trigonal ordered In₀.₅Al₀.₅P₀.₅Sb₀.₅ in P3m1 by HSE06 => theoretical energy band gap 0.79 eV
trigonal C1 N3 Nb2 Ta2 in P3m1, +1.5% biaxial strain in the (0001) plane, other dimensions held by PBEsol => theoretical energy band gap 0.00 eV
monoclinic O4 Si1 Ti1 in Cc by B3LYP => theoretical energy band gap 5.99 eV
orthorhombic BaI₂ in Pnma, +4.5% biaxial strain in the (001) plane by PBE0@PBE => theoretical energy band gap 5.28 eV